Computed values

Formula	Symmetry	System	Functional	Remark	Result
MnFeGe<sub>4</sub>	I422	(100)-plane biaxial strain: -2%	PW91	-	calculated E<sub>gap</sub> 0.00 eV
TaPO<sub>5</sub>	C2/c	using the VPO<sub>5</sub> cell parameters	hybrid DFT (HSE06)	-	calculated E<sub>gap</sub> 5.59 eV
In<sub>4</sub>BP<sub>3</sub>Sb<sub>2</sub>	R3m	-	vdW-DF2	-	calculated E<sub>gap</sub> 0.00 eV
Y<sub>2</sub>STe<sub>2</sub>	P-6m2	-	DFT-PBE	without LO-TO splitting	maximum zone-center phonon frequency (no LO-TO splitting) 320 1/cm
alpha-LiAlO<sub>2</sub>	R-3m	under uniaxial strain of +1.6% in the [1-100] direction	HSE06@PBE	-	calculated E<sub>gap</sub> 7.76 eV
Hf2Zr3O10	I4/mmm	-1.5% biaxial strain in the (001) plane	DFT-PBE	-	electron effective mass 0.80 m0
MgHgZnTe<sub>3</sub>	P3m1	(0001)-plane biaxial strain: -1.5%	PBE0@PBE	-	calculated smallest valence-to-conduction band gap at the same k-point 1.752 eV
AuAgBrI	P3m1	-	PBE+D3(BJ)	-	ρ<sub>calc</sub> 7.409 g/cm³; mean distance to the closest neighbouring atom 2.819 Å; a 4.316 Å; length of lattice vector c 21.33 Å; average distance from the Ag site to its 7 nearest neighbors 2.859 Å